According to r²SCAN, Ag1 Pr1 Sb2 in No. 129 has a ρ_calc of 7.79 g/cm3, an E_hull (compound itself excluded from the hull) of -66 meV/atom and a DOS at the Fermi level of 0.17 per eV per atom.
At the GGA-PBEsol level, La1 N1 Rh1 in No. 131 shows a room-temperature resistivity of 13.6 micro-ohm cm.
At the r²SCAN+rVV10 level, K2Sr2OI4 in Ibam shows an enthalpy of formation of -2.06 eV per atom.
At the r²SCAN with independent particles and HSE06's gap, at 589 nm level, B1 K3 O13 Sb4 in No. 2 shows a Δn at 589 nm (for hν < direct E_g) of 0.020 and a refractive index at 589 nm (for photon energies below the direct gap) of 1.76.